With ωB97X-D3(BJ), we obtain for the reactant complex of the gas-phase ligand exchange SiH3N(CH3)2 + AlH3 → SiH4 + AlH2(N(CH3)2) (multiplicity: singlet) an Al-N bond distance (bond that forms during the reaction) of 2.04 Å and an aluminum-nitrogen bond order from Mayer analysis for the bond that the reaction forms of 0.49.

Calculations on the reaction MoO(OH)Cl2* + H* → MoOCl2* + H2O* on Mo/N-terminated β-Mo2N(001) with harmonic transition-state theory on optB88-vdW//rev-vdW-DF2 (remark: the same calculation in rev-vdW-DF2 missed its lab check on barriers) yield a log10 of the forward rate coefficient in s⁻¹ per surface site at 200 °C, for unit coverages of the reactants of -7.3, a log10 of the forward rate coefficient in s⁻¹ per surface site at 300 °C, for unit coverages of the reactants of -3.5, a log10 of the forward rate coefficient in s⁻¹ per surface site at 400 °C, for unit coverages of the reactants of -0.9 and a log10(k_rev/s⁻¹) at 300 °C, per site at unit coverages of 9.0.

With HSE06, we obtain for interstitial Te inside the layer in free-standing monolayer 2H-WTe2 (remark: the same atoms are lower as another defect; not checked against measurements) an E_form of the neutral state, Te-rich limit (μ_Te = bulk Te) of 3.56 eV, an E_f (q = 0, W-rich) of 3.75 eV and an E_f (q = 0, Te-rich) of 3.56 eV.

Calculations on the gas-phase dissociation Ru(EtCp)⁻ → Ru⁻ + EtCp with ωB97M-V//ωB97X-D3(BJ) (remark: not checked against measurements; a ground state's spin is unsure; an atom's spin-orbit lowering may be too small) yield a reaction energy for dissociation at 0 K of 2.71 eV.

With rev-vdW-DF2, we obtain for the reaction EtCpH* → (EtCp)* + H* on Ni/Si-terminated NiSi(111) (EtCpH: 1-ethylcyclopentadiene) (remark: not checked against measurements) a reaction energy with each species adsorbed separately of -0.48 eV.

With ωB97X-D3(BJ), we obtain for the vapor-phase conversion of SiH3N(CH3)2 and CH3 into SiH3N(CH2)(CH3) and CH4 by an abstraction mechanism a d(C-H) for the reacting bond of reactant 1 of 1.11 Å, a C–H Mayer bond order in the first reactant (reacting bond) of 0.96 and a partial charge on the reacting carbon atom of the first reactant (Hirshfeld) of -0.06 e.

With scalar-relativistic r2SCAN, we obtain for a pair of neutral La and Au atoms in vacuum (lowest electronic state found, relative to the separated-atom limit) (remark: not checked against measurements; r2SCAN's free La atom has a configuration that isn't the lowest in CCSD(T)) an E_int at R = 2 Å of 0.853 eV, an E_int at R = 2.2 Å of -1.823 eV and an E_int at R = 2.4 Å of -3.061 eV.

With HSE06 ΔSCF on r2SCAN+rVV10 geometries, we obtain for a Cl atom (bonded to Hf of the surface; accepting an H bond from O) of reacted Si2Cl6 (split into Cl5Si2 (on Hf and O) and Cl (on Hf)) on hydroxylated monoclinic HfO2(-111), with 2.3 terminal OH and 2.3 bridging OH per nm² (coverage 0.76 per nm²) (remark: its lab check passed, but had no case like this; other products may be lower) an EB(Cl 2p3/2) (adsorbate-free surface E_vac = 0, calibrated to one experimental line) of 202.70 eV.

Calculations on an O atom (bonded to 4 In at 2.11 to 2.28 Å) in a-In–Ga–Zn–O with cation ratio In:Ga:Zn = 3:1:2 (defect-free quenched configuration #5) with HSE06 on r2SCAN geometries (remark: such values missed their lab check; a learned potential made the glass) yield a ¹⁷O QCC (C_Q) of -0.64 MHz.

With r2SCAN+rVV10, we obtain for the band of the antisymmetric deformation of CH3 bonded to N (mixed with the antisymmetric deformation of CH3 bonded to C; scissor of CH2 bonded to C and N; 7 modes per cell) at the reacting site after the step O-H* + Hf(NEtMe)4 → O-Hf(NEtMe)3* + HNEtMe on α-cristobalite SiO2(101) with 4.9 single silanols per nm² (1.6 nm² cell) (remark: the product may have lower forms) a proportion of the band due to the named motion of 63 %.

Calculations on an In atom (bonded to 4 O; to 5 O without the defect; 2.25 Å from the defect) at an O vacancy (charge +2; the missing O was bonded to 4 In; nearest metals In at 1.7 Å, In at 2.1 Å, In at 2.3 Å, In at 2.5 Å and Zn at 3.2 Å) in a-In–Ga–Zn–O with cation ratio In:Ga:Zn = 5:1:6 with r²SCAN (remark: not checked against measurements; a learned potential made the glass; includes a lasting rearrangement of the glass; without the cell's charged background, about 0.2 eV higher per unit of positive charge; with the core hole its sign may differ) yield an In 1s binding energy shift in the initial-state approximation, relative to the In mean in the pristine film of 0.51 eV and a defect-induced initial-state shift in the In 1s binding energy of the same atom of 0.34 eV.

With rev-vdW-DF2, we obtain for an antiparallel bilayer of GaSe-type AlTe on InSe in AbbA BaaB stacking (stacking written from the bottom layer up, anion sites capitalized, lattice mismatch fully accommodated by strain) (remark: not checked against measurements; sensitive to the choice of valence shells) an interlayer separation measured between the facing planes of atoms of 3.281 Å.

Calculations on the bond scission of adsorbed SiHCl3 that gives SiCl3* and H* on tungsten (110) with harmonic transition-state theory on RPBE//rev-vdW-DF2 (remark: it probably has a faster way to split; the saddle is mainly another motion than the bond's breaking) yield a log10(k_rev/s⁻¹) at 300 °C, per site at unit coverages of -6.3 and a log10 of the reactive sticking coefficient at 300 °C of -8.7.

With HSE06 on r2SCAN+rVV10 geometries, we obtain for V,N-codoped polar orthorhombic Hf0.5Zr0.5O2 (Pca2₁) with V on 6.25% of cation sites and N on 3.12% of anion sites (fully relaxed, one Hf15Zr15V2O62N2 SQS, lowest unconstrained polarization switching pathway found for 32 f.u.) (remark: not checked against measurements) a polarization reversal barrier of 46.5 meV per formula unit.

Calculations on solid Ti(C9H15N2)(C5H4tBu)Cl2 (C9H15N2 has SMILES CC(C)c1cc(C(C)C)[n-]n1) (crystalline molecular solid, C2/c symmetry, primitive-cell Z = 4) with rev-vdW-DF2 yield a mean r(Ti–Cl) of 2.296 Å, a mean r(Ti–N) of 2.026 Å, a mean r(Ti–C) of 2.371 Å, a smallest intermolecular Cl–H separation of 2.66 Å, a smallest intermolecular C–H separation of 2.66 Å and a shortest intermolecular H···H distance of 2.21 Å.

With HSE06-D3(BJ)//r2SCAN+rVV10, we obtain for the reaction Ge (adatom) + In (top layer) → Ge (top layer) + In (adatom) (incorporation of an adatom) on InN(11-20) clean surface (A = 1.40 nm² per surface cell) (remark: not checked against measurements) an incorporation energy E_inc, negative for favourable incorporation of -1.66 eV.